Computed values

HSE06 ΔSCF on r2SCAN geometries run on baddeleyite-type HfO₂, Ba dopant on a Hf site complexed with an interstitial F atom, charge -1, on the O site with 3 Hf at 2.04 to 2.14 Å, atom: F with 3 Hf at 2.15 to 2.67 Å, 6 O at 2.26 to 2.75 Å and 1 Ba at 2.42 Å, part of the defect (remark: such values missed their lab check, which had only other elements) finished: F 1s binding energy minus that of fluorine substituting for oxygen in charge state +1 = -1.22 eV
r2SCAN ΔSCF on r2SCAN+rVV10 geometries run on pristine (1̄11) facet of m-ZrO₂, F atom (bonded to C, and to Zr of the surface; F-C 1.44 Å, F-surface Zr 2.56 Å; one of 2 alike) of intact adsorbed hexafluorobutadiene, θ = 0.75 nm⁻² (remark: not checked against measurements; at best metastable, as a reacted form is lower) finished: F 1s core-electron binding-energy shift relative to molecular C₄F₆ in the gas phase, F bound to C, mean over 2 atoms = -2.48 eV, initial-state contribution to the F 1s XPS shift relative to F bonded to C in the isolated C₄F₆ molecule, averaged over 2 such atoms = -0.70 eV, final-state component of the F 1s core-level shift (CLS) vs. F bonded to C in gas-phase C₄F₆, mean of 2 such atoms = -1.78 eV